Crystal	System	Theory	Remark	Binding energy Eb of the hafnium 4f7/2 level with respect to the vacuum level of the surface without adsorbates (calibrated to one measured line) [eV]
hydroxyl-covered monoclinic HfO2(001) with a bridging OH density of 7.6 × 10¹⁴ cm⁻²	Hf atom (in C4H12HfN2; bonded to 2 N, and to 3 O of the surface) of the adsorbed product of the step O-H* + O-Hf(NMe2)3* → (O)2Hf(NMe2)2* + HNMe2 (earlier: Hf(NMe2)4 binds at O-H and loses NMe2 as HNMe2), coverage 0.95 per nm²	r2SCAN ΔSCF on r2SCAN+rVV10 geometries	its lab check passed, but had no case like this; its calibration, in a metal, may not carry over; the product may have lower forms; less sure for a transition metal in a compound	20.88